r2SCAN+D3(BJ) run on Zr2S2SeTe (space group Cm), at 1 GPa finished: density of states within about 0.2 eV of the Fermi energy = 0.081 states/eV per atom
r2SCAN+D3(BJ) run on Ta2ReTe3S3 (space group Cm) finished: average volume per atom = 22.9 Å³/atom
WC run on intermetallic Ni2AuAgSn4 (space group P2/m) finished: E_form = -0.10 eV/atom
r2SCAN run on intermetallic Ba6NiAu (space group P-31c) finished: mass per unit volume = 4.392 g/cm^3, ⟨dNN⟩ = 3.139 Å, a-axis lattice constant = 7.894 Å, length of lattice vector c = 15.12 Å, average nearest-neighbor distance at the 6-coordinate Au site = 3.290 Å
PBEsol run on cesium neptunium chloride (Cs2NpCl6) (space group Fm-3m) finished: a-axis lattice constant = 10.53 Å, mass per unit volume = 4.071 g/cm^3, ⟨dNN⟩ = 2.833 Å
PBEsol run on CoGe2 (cobalt digermanide) (space group Cmce) finished: a-axis lattice constant = 10.75 Å, b lattice parameter = 5.589 Å, length of lattice vector c = 5.594 Å, mass per unit volume = 8.067 g/cm^3, ⟨dNN⟩ = 2.441 Å [experiment: CoGe2 (face-centered orthorhombic): density = 7.5 g/cm³]
r2SCAN run on D022 NbPd3, -1.5% biaxial strain in the (110) plane finished: ε⊥ (normal to the (110) plane) = 1.332 %
rVV10 run on C22H12O4 (space group P-1) (remark: doubtful: the cell isn't fully relaxed) finished: modulus of rigidity (Hill average) = 5.46 GPa, VRH-averaged elastic modulus E = 14.47 GPa, Hill-averaged Poisson ratio = 0.325
HSEsol run on PuSe (space group Pm-3m) finished: magnetic moment = 2.99 μB/atom
LDA run on manganese indium tantalum oxide (Mn2InTaO6) (space group R3) (remark: doubtful: it includes the strain energy of another functional's geometry) finished: E_form = -2.11 eV/atom
HSE06 run on ZnNi5 (space group Cmmm), +3% uniaxial strain along [100], other dimensions held finished: theoretical energy gap = 0.00 eV
PET-OMat-S (machine-learned potential) run on intermetallic Ta4Mn3 (space group I4/mmm) finished: modulus of rigidity (Hill average) = 102.1 GPa, VRH-averaged elastic modulus E = 266.2 GPa, elastic stiffness coefficient c11 = 405.7 GPa, elastic stiffness coefficient c12 = 131.9 GPa, elastic stiffness coefficient c13 = 143.0 GPa, elastic stiffness coefficient c33 = 381.6 GPa
optPBE-vdW run on cobalt nickel germanide (Co7NiGe4) (space group C2/m) finished: E_form = -0.09 eV/atom
PBEsol run on Ru21B6Sn2 (space group Fm-3m) finished: E_form = -0.07 eV/atom
r2SCAN+rVV10 run on copper titanium telluride (CuTi2Te4) (space group C2/m) finished: density of states within about 0.2 eV of the Fermi energy = 0.706 states/eV per atom
LDA run on intermetallic UPtSn (space group P-62m), +1% uniaxial strain along [1-100] finished: magnetic moment = 0.87 μB/atom